With PBEsol, we obtain for the (100) surface of TiNbMoCo [Imm2] (8.0 Å film) (remark: doubtful: the cells may differ in a second way, such as a distortion that only some of them made, so their differences needn't come from the stated change) a magnetization M of 0.1 μB per atom.